Calculated properties

## pristine Si(100) in the p(2×2) buckled-dimer reconstruction after an uptake of 0.8 HBr nm⁻², recoil ejection of SiBr from the surface, kick along the outward normal to the group SiBr as a whole, which has 3 Si-Si bonds to the surface and whose Si lies 2.09 Å below the highest atom, 1.18 nm² cell at 0 K, one trajectory after a recoil of 17.86 eV
r2SCAN molecular dynamics results
restoring force on SiBr at 74.77 fs: 1.69 eV/Å
restoring force on SiBr at 89.33 fs: 1.11 eV/Å
restoring force on SiBr at 102.41 fs: 0.78 eV/Å
restoring force on SiBr at 115.61 fs: 0.61 eV/Å